Computed values

[DFT (r2SCAN)] V_O carrying 2 extra H atoms near the Al2O3/Ge(001) heterointerface, 0.4 Å into the amorphous Al2O3 from interface 1, the upper (001) face of germanium against Al2O3 (remark: one site in one model; the passivant doesn't stay bonded at the defect; not checked against measurements): energy change on passivation, with atoms exchanged with H2 molecules and the Fermi level at the centre of the germanium band gap (negative if energy is released) = -1.16 eV
[G0W0@ωB97X-D3(BJ)//ωB97X-D3(BJ)] gaseous 4-CF3C6H4NH2, name: 4-(trifluoromethyl)aniline: electron binding energy of occupied level 1, numbered downward from the highest with degenerate levels taken together = 8.4 eV, electron binding energy of occupied level 2, numbered downward from the highest with degenerate levels taken together = 9.6 eV, electron binding energy of occupied level 3, numbered downward from the highest with degenerate levels taken together = 11.6 eV, electron binding energy of occupied level 4, numbered downward from the highest with degenerate levels taken together = 12.6 eV, electron binding energy of occupied level 5, numbered downward from the highest with degenerate levels taken together = 13.0 eV, electron binding energy of occupied level 6, numbered downward from the highest with degenerate levels taken together = 13.7 eV
[r2SCAN+rVV10] a single Ir adatom on bare C54-TiSi2(001), including any reaction with the surface (remark: this method missed its lab check; may include a change of the surface itself; it reacts with the surface, and a lower structure may well be missing; the thin slab distorts; the surface is metastable, as it has a lower form): adsorption energy relative to the isolated gas-phase atom (positive = exothermic) = 9.65 eV
[r2SCAN+rVV10] P42/nmc tetragonal polymorph of HfO2 with 1.56% of the anion sites substituted by N and 1.56% by F, relaxed lattice, Hf32O62NF simulation cell (remark: this method missed its lab check): total energy difference with respect to the polar Pca2_1 polymorph = 85.0 meV per formula unit
[r2SCAN + one-dimensional multiphonon theory with HSE06 coupling] anatase (TiO2), iron at the titanium position (FeTi), net magnetization 3 μB (q = +1), 4 μB (q = 0) (remark: the same atoms are lower as another defect; from an extrapolated curve; other routes probably dominate; such values missed their lab check badly, and real capture can be far faster): electron capture cross-section σn at 300 K via direct multiphonon emission, defect charge q = +1 before capture = 1.1e-19 cm²
[DFT (r2SCAN)] amorphous oxide with a metal composition of In:Ga:Zn = 3:1:1, O atom (bonded to 2 In and 1 Ga; 3.72 Å from the defect) at an O vacancy holding two H (charge 0; as two H on metals; the missing O was bonded to 3 In and 1 Zn; nearest metals In at 2.1 Å, In at 2.1 Å, Zn at 2.3 Å, In at 2.5 Å and Zn at 2.9 Å) (remark: not checked against measurements; a learned potential made the glass; with the core hole its sign may differ): initial-state contribution to the O 1s binding energy shift from the average over O atoms in the defect-free film = -0.39 eV, initial-state O 1s core-level binding energy shift relative to the same atom in the defect-free structure = 0.05 eV
[binary-encounter-Bethe (BEB) theory on G0W0 levels//ωB97X-D3(BJ)] gaseous WF6(thf), name: hexafluoro(tetrahydrofuran)tungsten (remark: not checked against measurements): electron-impact total ionization cross section (TICS) at 100 eV = 22.9 Å², electron-impact total ionization cross section (TICS) at 200 eV = 20.0 Å², electron-impact total ionization cross section (TICS) at 500 eV = 12.8 Å², electron-impact total ionization cross section (TICS) at 1000 eV = 8.01 Å²
[ωB97X-D3(BJ)] gaseous MoO2(NH2)(iPr-amd)⁺, doublet, cation of: amido(N,N'-diisopropylacetamidinato)dioxomolybdenum: Hirshfeld partial charge on molybdenum = 0.94 e, net charge on each O atom from Hirshfeld population analysis = -0.31 e, Hirshfeld charge of the amido ligand = -0.03 e, Hirshfeld partial charge of the N,N'-diisopropylacetamidinate (amd) ligand = 0.71 e, Hirshfeld atomic spin population of molybdenum = 0.00, Hirshfeld Nα − Nβ for each O atom = 0.01
[DLPNO-CCSD(T)/CBS//B3LYP-D4 plus ωB97M-V/SMD solvation] neutral Si–O bond hydrolysis in Si(OH)F2–OSiH3 (SiO2 cluster model) in water, 1 M etchant, no further explicit water, associative pathway, an alternative to the lowest one found (remark: this method missed its lab check; the vibrations don't confirm a saddle): Δ‡G at 25 °C (greatest increase from the reactants or any preceding local minimum) = 132.2 kJ mol⁻¹
[r2SCAN with HSE06 band edges] ordered In0.125Al0.875N (space group Cm, monoclinic), platinum at the indium position (PtIn), chemically ordered alloy (remark: spin-orbit coupling matters here, and is left out; less sure for a partly filled d or f shell; the host's gap may be too narrow): (1-/2-) thermodynamic transition level above the valence band edge = 3.66 eV, (1-/2-) thermodynamic transition level below the conduction band edge = 0.87 eV
[r2SCAN-D4/SMD//B3LYP-D4 with 12 explicit outer waters] ligand-exchange equilibrium [Zr(OH)4(H2O)2] + C7H6O3 ⇌ [Zr(C7H5O3)(OH)3(H2O)2] + H2O in water, ligand, in any protonation state: salicylate (remark: not checked against measurements, and ωB97M-V/SMD's mean absolute error on binding constants is 2.5 log units): log_10 K (25 °C) = 5.5
[hybrid DFT (HSE06)] Ga dangling bond with three N back-bonds plus an added S atom near the interface between SiO2 and the polar faces of GaN, interface 1 (SiO2 on Ga-polar GaN(0001)), 0.7 Å into the GaN (remark: one site in one model; the passivant also bonds to other atoms): integrated spin density in charge state 0 = 1 Bohr magnetons, shortest interatomic distance from the S atom to a bonded neighbour, Ga, charge state 0 = 2.349 Å, IAO partial charge on S (charge state 0) = 0.04 e, Hirshfeld spin moment of the S atom carrying the most spin, charge state 0 = 0.67 Bohr magnetons